Calculated properties

Within r2SCAN, NiThTe₃ (space group No. 63) is found to have a computed smallest valence-to-conduction band separation at the same k-point of 0.34 eV. K2PdI2Br4 (space group I4/mmm) was studied in HSE06, where its computed smallest valence-to-conduction band separation at the same k-point equals 1.23 eV.